At the DFT (r2SCAN) level, a neutral Sn vacancy (site 2 of 6) in Sn3Ge2 (Cm) (30-atom cell) shows a mean radial displacement of the defect's first coordination shell (positive outward) of -0.661 Å and a largest host-atom relaxation distance of 2.374 Å.
According to DFT-PBEsol, a Bi dopant on a Sn site (Bi_{Sn}) (site 1 of 3) in Ir5Sn7 (I4mm, tetragonal) (sublattice concentration 1/21) has a mean density of states in a window of roughly ±0.4 eV centred on EF of 0.365 states/eV per atom.
At the hybrid DFT (HSE06) level, the (010) surface of Ag2TlAsS4 (I222) (13.6 Å film) shows a calculated min. direct gap of 2.443 eV.
According to hybrid DFT (HSE06), UPt3 (P63/mmc) has a mean density of states in a window of roughly ±0.2 eV centred on EF of 0.515 states/eV per atom, a spin polarization P close to the Fermi level of 67.55 % and a largest on-site spin moment of 1.577 μ_B. In experiments on it, the ordered moment is 0.02 μB (MgCd3 type, for U, approximate value, neutron diffraction).
At the HISS level, HfZrCS (R3m, rhombohedral) shows a calculated E_gap of 0.00 eV.
At the MS1 level, a neutral Y-on-Ag antisite (6-fold site) in YAg5 (F-43m) (24-atom cell) shows a mean density of states in a window of roughly ±0.4 eV centred on EF of 0.433 states/eV per atom.
According to MACE-MPA-0 (machine-learned potential), Mn3FeB4 (Pc, monoclinic) has a Voigt–Reuss–Hill shear modulus of 202.3 GPa, a Young's modulus (Voigt–Reuss–Hill average) of 473.0 GPa, a largest normal-mode wavenumber at the simulation cell's Brillouin-zone center of 733.2 cm⁻¹, a mixing enthalpy with respect to I41/amd MnB and I41/amd FeB of 10.98 meV atom⁻¹, a Voigt-Reuss-Hill Poisson ratio ν_VRH of 0.169 and a polycrystalline longitudinal elastic wave velocity vl of 8.490 km s⁻¹.
At the PBEsol+DMFT level, a Ni dopant on a Si site (Ni_{Si}) (site 4 of 6) in Ru5Co3Ge2Si6 (P4mm, tetragonal) (doped with 16.7% nickel) shows a maximum long-time d-shell magnetic moment in the paramagnetic phase of 0.407 μ_B and an instantaneous d-shell moment (maximum over sites) of 1.478 μ_B.
At the HISS level, the (10-10) facet of Co2AuCuSn4 (P-3m1, trigonal) (7.0 Å thick) (remark: doubtful: it includes the strain energy of another functional's geometry) shows a surface energy per unit area of 1.07 J m⁻².
According to DFT (r2SCAN), the neutral Cu vacancy (V_{Cu}) in TiCu4ZnAl2 (P4/mmm, tetragonal) (32-atom cell, chemical potentials of the pure elements) has a ΔEf of 0.83 eV.
At the PET-OMAD-S (machine-learned potential) level, a Nb dopant on an In site (Nb_{In}) (site 1 of 2) in super-Cmcm InSb (sublattice concentration 1/12) shows a substitution energy of 1.17 eV.
At the optB88-vdW level, a (001) slab of Ti4CSb2 (~14 Å thick, indexed on the ordered crystal's axes) shows a calculated E_gap of 0.00 eV.
According to DFT (r2SCAN), the (11-20) surface of KIrF6 (R-3m) (15.2 Å film) has a surface energy per unit area of 0.11 J m⁻².
At the DFT-PBEsol level, a (001) slab of GdP (slab thickness of about 8 Å) shows a mean density of states in a window of roughly ±0.2 eV centred on EF of 0.088 states/eV per atom, a spin polarization P close to the Fermi level of 62.67 % and a largest on-site spin moment of 6.801 μ_B.
At the DFT-PBEsol level, Cd2ZnSSe2 (Cmc21, orthorhombic) shows a volume per atom of 24.8 Å^3/atom.
At the hybrid DFT (HSE06) level, LaRh2Zn5 (Immm, orthorhombic) shows a mean density of states in a window of roughly ±0.4 eV centred on EF of 0.375 states/eV per atom.
According to r2SCAN+SOC, Ta4CN3 (P-6m2, hexagonal) has a formation enthalpy of -1.09 eV/atom.
At the DFT-PBEsol level, Hg substituting for In in wolframite InTaO4 (P2/c) (1 in 8) shows a net spin magnetisation per cell of 1 μ_B and a largest on-site spin moment of 0.213 μ_B.
At the PET-OMat-S (machine-learned potential) level, a neutral native As interstitial (As_{i}) in Sr2As (I4/mmm, tetragonal) (supercell size: 30 atoms, chemical potential limit: As-rich) shows a ΔEf of -0.91 eV.
At the DFT (r2SCAN) level, the (110) facet of BaGa2Al4 (Cmmm, orthorhombic) (8.6 Å thick) shows an average nearest-neighbor distance of 2.728 Å, a distance between the top and bottom atomic planes of the slab of 7.535 Å and a separation of the closest pair of atoms of 2.519 Å.
At the r2SCAN+rVV10 level, the neutral Ba vacancy (V_{Ba}) in BaAlSiF (P4/nmm, tetragonal) (32-atom cell, chemical potentials of the pure elements) (remark: doubtful) shows a ΔEf of 5.35 eV.
According to hybrid DFT (HSE06), Y4IrSi7 (Cmmm, orthorhombic) (two solute atoms near each other) (remark: doubtful: it includes the strain energy of another functional's geometry) has a pair association energy (negative favors association) of 3.412 eV.
At the r2SCAN+rVV10 level, the neutral Al vacancy (V_{Al}) in BaAlBO3F2 (P63/m, hexagonal) (48-atom simulation cell) shows a net spin magnetisation per cell of 3 μ_B and a largest on-site spin moment of 0.561 μ_B.
At the hybrid DFT (HSE06) level, Ga3Al2As3PSb (C2) shows a mass per unit volume of 4.528 g cm⁻³, an average nearest-neighbor distance of 2.453 Å, an a-axis lattice constant of 5.728 Å, a length of lattice vector b of 28.64 Å, a c-axis length of 5.727 Å and a conventional unit cell angle β of 90.02 degrees.
According to DFT (r2SCAN), Ba5Sr2Ca5 (C2/m, monoclinic) has a mean density of states in a window of roughly ±0.4 eV centred on EF of 1.397 states/eV per atom.
At the r2SCAN+SOC level, the (110) facet of ordered Ta0.5Nb0.5Mo (P4/mmm, tetragonal) (6.8 Å thick) shows a mean density of states in a window of roughly ±0.2 eV centred on EF of 1.058 states/eV per atom.
At the DFT-PBEsol level, the neutral Mo vacancy (V_{Mo}) in Ta3MoC2 (P3m1, trigonal) (24-atom simulation cell) shows a mean density of states in a window of roughly ±0.4 eV centred on EF of 0.412 states/eV per atom.
At the hybrid DFT (HSE06) level, orthorhombic perovskite YScO3 shows an a-axis lattice constant of 5.693 Å, a length of lattice vector b of 7.917 Å and a c-axis length of 5.412 Å.
According to HISS+SOC, the (110) facet of Cs2Zn2STe2 (C2/m, monoclinic) (12.4 Å thick) has an ionization potential (IP) of 4.27 eV.
According to HSE12s+SOC, the (11-20) facet of NbAuSe2 (P63/mmc, hexagonal) (8.5 Å thick) has a calculated E_gap of 0.00 eV.
According to hybrid DFT (HSE06), the (100) facet of In3Ga2PSb4 (Imm2, orthorhombic) (4.4 Å thick) has an EA of 3.72 eV.
According to DFT-PBEsol, a neutral Si vacancy (site 3 of 3) in TiRu6Si5 (C2/m) (36-atom cell, from the pure elements) (remark: doubtful) has a ΔEf of 1.43 eV.